Simulation summary

[r2SCAN meta-GGA] Y3AsSe2 (C2/m), spin-orbit: if heavy: r2SCAN resistivity of a square wire of width 8 nm at room temperature, including any spin-orbit correction = 41.8 μΩ·cm
[r2SCAN+rVV10] zinc blende aluminum arsenide: computed lowest direct bandgap = 2.66 eV; vs experimental value: smallest direct gap = 3.01 eV (300 K)
[r2SCAN+rVV10] Sc6BeTe2 (#189): heat of formation = -0.66 eV atom⁻¹
[r2SCAN+rVV10] Mg4MnSe5 (#82): B0 = 52 GPa
[r2SCAN meta-GGA] Zr4NiZn (#123): B0 = 114 GPa
[r2SCAN+rVV10] elpasolite cesium sodium scandium chloride: total magnetic moment per atom = 0.00 Bohr magnetons per atom
[r2SCAN, intrinsic part, bands filled at 300 K] HfBi4 (#124): collinear spin Hall conductivity from r2SCAN with spins parallel to the spin current = 164 ħ/e S/cm, spin Hall conductivity (r2SCAN) = 29 ħ/e S/cm
[HSE06 hybrid DFT] P4O6 (P21/m): computed band gap = 4.82 eV
[r2SCAN+rVV10] Si2BAs (#122): computed band gap = 0.23 eV
[r2SCAN+rVV10] Ba3Cd2P4 (C2/m): volume per atom = 27.4 A^3/atom
[r2SCAN meta-GGA] Ta2Co3Si (P63/mmc): B0 = 266 GPa
[r2SCAN meta-GGA] Ba-122(001) slab (#139): IP = 1.17 eV